Calculated properties

Q: What does HSE06 give for Al substituting for the Si atom at a dangling-bond site (three O back bonds) near the interface between SiO<sub>2</sub> and the polar faces of 4H-SiC (a-SiO<sub>2</sub>, 4.6 Å from interface 1 with the Si-terminated (0001) face of 4H-SiC) (remark: one site in one model; a hybrid's energy for a metal is a doubtful reference; not checked against measurements)?
A: The passivation reaction energy (negative if exothermic) exchanging atoms with fcc Al and Si (Fermi level at mid-gap of 4H-SiC) is -1.28 eV.